Simulation summary

NaYCoWO6 in P21, No. 4 | r2SCAN+U | magnitude of the Co spin magnetic moment with spin-orbit coupling: 2.61 Bohr magnetons
EuTa2O6 in Pnma, No. 62 | r2SCAN | magnitude of the Eu spin magnetic moment with spin-orbit coupling: 6.58 Bohr magnetons
K2TlCrCl6 in P21/c, No. 14 | r2SCAN+U+rVV10 | magnitude of the Cr spin magnetic moment with spin-orbit coupling: 2.75 Bohr magnetons
FeRhIr in P3m1 | r2SCAN | magnitude of the Fe spin magnetic moment with spin-orbit coupling: 3.13 Bohr magnetons | magnitude of the Rh spin magnetic moment with spin-orbit coupling: 0.52 Bohr magnetons
SrNi3Ir2 in Cmcm, No. 63 | r2SCAN | magnitude of the Ir spin magnetic moment with spin-orbit coupling: 0.29 Bohr magnetons | net spin magnetic moment including spin–orbit interaction: 2.04 μB per formula unit
V6PtGa5 in Immm, No. 71 | r2SCAN | magnitude of the V spin magnetic moment with spin-orbit coupling: 1.61 Bohr magnetons
MnCu6Au12 in R-3, No. 148 | r2SCAN | magnitude of the Mn spin magnetic moment with spin-orbit coupling: 4.31 Bohr magnetons
BaAlUO5 in C2/c | r2SCAN+U | magnitude of the U spin magnetic moment with spin-orbit coupling: 0.82 Bohr magnetons
Hf3TiN4 in Pm-3m, No. 221 | r2SCAN | magnitude of the Ti spin magnetic moment with spin-orbit coupling: 0.40 Bohr magnetons
LaUO2Cl2 in P4mm, No. 99 | r2SCAN+U | magnitude of the U spin magnetic moment with spin-orbit coupling: 2.28 Bohr magnetons
K3Cm(AsO4)2 in P21/m, No. 11 | r2SCAN | Cm spin moment magnitude (with SOC): 6.23 Bohr magnetons
RbAgBiCl6 in C2, No. 5 | r2SCAN+rVV10 | magnitude of the Ag spin magnetic moment with spin-orbit coupling: 0.40 Bohr magnetons
Pb2CuNpO8 in C2/m | r2SCAN | magnitude of the Cu spin magnetic moment with spin-orbit coupling: 0.57 Bohr magnetons | magnitude of the Np spin magnetic moment with spin-orbit coupling: 0.84 Bohr magnetons
Fr2ZnF5 in P4/mmm, No. 123 | r2SCAN | magnitude of the Zn spin magnetic moment with spin-orbit coupling: 0.30 Bohr magnetons
Ce3Ru2Au2Si4 in Immm, No. 71 | r2SCAN | magnitude of the Ce spin magnetic moment with spin-orbit coupling: 0.89 Bohr magnetons
TlAmTe2 in R-3m | r2SCAN+rVV10 | magnitude of the Am spin magnetic moment with spin-orbit coupling: 6.03 Bohr magnetons | magnitude of the Te spin magnetic moment with spin-orbit coupling: 0.13 Bohr magnetons